Computed values

When orthorhombic KLaTi₂O₆ in Pmm2 is calculated with r2SCAN meta-GGA (remark: doubtful), the formation energy per atom is -3.35 eV atom⁻¹.
When orthorhombic Pd₃Ni₂Sb₂ in Ibam is calculated with DFT (PBE), the formation energy per atom is -0.30 eV atom⁻¹.
When Ag3In4Bi in Pm is calculated with r2SCAN meta-GGA (remark: doubtful: it includes the strain energy of another functional's geometry), the formation energy per atom is 0.04 eV atom⁻¹.
When tetragonal ordered Hf₀.₅Ti₀.₅C in P4/mmm is calculated with DFT-LDA, the formation energy per atom is -0.96 eV atom⁻¹.
We ran DFT-LDA on W3ZrSe8 in P-6m2 (remark: doubtful: it includes the strain energy of another functional's geometry) and found that its formation energy per atom is -0.70 eV atom⁻¹.
We ran PET-MAD-S 1.6 (machine-learned potential) on trigonal KInBr₂ in P3̄m1 and found that its formation energy per atom is -1.43 eV atom⁻¹.
When rhombohedral ordered NaLiS₀.₅Se₀.₅ in R3m is calculated with SevenNet-0 (machine-learned potential), the formation energy per atom is -1.12 eV atom⁻¹.
We ran rev-vdW-DF2 on hexagonal Ga₂NP in P6̄m2 and found that its formation energy per atom is 0.40 eV atom⁻¹.